DFT results

Crystal & Case & Theory & Result \\
\hline
α-cristobalite SiO$_{2}$(101) slab with 4.9 single Si–OH groups per square nanometer of surface & reaction O-GaEt(OH)* + H2O → O-Ga(OH)2* + C2H6 (co-reactant's ligand exchange; following O-H* + GaEt3 → O-GaEt2* + C2H6 and then O-GaEt2* + H2O → O-GaEt(OH)* + C2H6; the grafted Ga is bonded to one O and one OH of the surface), 1.63 nm² supercell & r2SCAN+rVV10 & ZPE(TS) − ZPE(adsorbed reactants) -0.18 eV; ZPE(TS) − ZPE(separated reactants) -0.04 eV; zero-point contribution to the reaction energy, with reactants and products each at infinite separation 0.06 eV \\
otherwise clean Ge(001)-2×1 & reaction BCl2* → BCl* + Cl* (decomposition of an adsorbed fragment; the group's Cl moves to a surface Ge atom that is three or more bonds from its site, and its B atom bonds to a surface Ge atom that is bonded to its site) at neighbouring atoms of two dimers in one row (Ge-BCl2 and Ge-Cl), 2.56 nm² cell & r2SCAN+rVV10 & ZPE correction to E$_{a}$ -0.03 eV \\
H-terminated Si(110) (one H per surface Si atom) & etch step (*Si)(*SiH)2Si(NH2) + H2O(g) → (*Si)(*SiH)Si(NH2)(OH) + *SiH2 (H2O breaking the Si-Si chain bond), 1.25 nm² surface cell & r2SCAN+rVV10 & change in zero-point energy from the adsorbed reactant to the transition state -0.11 eV; change in zero-point energy from the separated reactants to the transition state -0.03 eV; zero-point energy term in the adsorption energy of the pre-reaction complex 0.08 eV; change in zero-point energy from the separated reactants to the product 0.07 eV \\